DFT results

La5Ge3 (space group P63/mcm) by revPBE -> site-resolved spin magnetic moment of La 0.00 μ_B